DFT results

| Crystal | System | Method | Remark | Vacuum level at the polarization's positive face minus that at its negative face [eV] |
|---|---|---|---|---|
| slab model of the orthorhombic Pca21 Hf0.5Zr0.5O2 (101) surface (free-standing, 10 cation layers) | polar axis along c, alternating Hf and Zr planes, clean surfaces | PBEsol on r2SCAN+rVV10 geometries | not checked against measurements; it may have no barrier to the lower form; only metastable | -2.54 |